{"formula": "Fe3 Ni1 Pd1 Pt1", "sg": "P4mm, No. 99", "xc": "PBEsol", "remark": "not the ground state", "N(E) within ~0.2 eV of E_F [states/eV per atom]": 1.035, "electron spin polarization in an energy window around E_F [%]": -70.52, "largest local magnetic moment (spin contribution) [μ_B]": 2.985}
{"formula": "CuIn2", "sg": "R3m", "xc": "PBE", "N(E) within ~0.2 eV of E_F [states/eV per atom]": 0.409, "mean Fermi velocity ⟨v_F⟩ [10⁵ m/s]": 10.38}
{"formula": "AlB2-type ScB2", "xc": "r2SCAN", "N(E) within ~0.2 eV of E_F [states/eV per atom]": 0.281, "mean Fermi velocity ⟨v_F⟩ [10⁵ m/s]": 6.315}
{"formula": "Ba1 Ca1 O6 Ru2", "sg": "Imm2, No. 44", "case": "at the lattice parameters of BaSrRu2O6", "xc": "PBE", "N(E) within ~0.2 eV of E_F [states/eV per atom]": 0.379, "electron spin polarization in an energy window around E_F [%]": -65.26, "largest local magnetic moment (spin contribution) [μ_B]": 1.378}